{"formula": "the gas-phase dissociative ionization e⁻ + OSiMe3 → SiMe3 + O⁺ + 2 e⁻", "case": "parent molecule: trimethylsiloxyl radical", "xc": "PBE0-D3(BJ)//ωB97X-D3(BJ)", "remark": "not checked against measurements", "thermochemical threshold at 0 K [eV]": 18.67}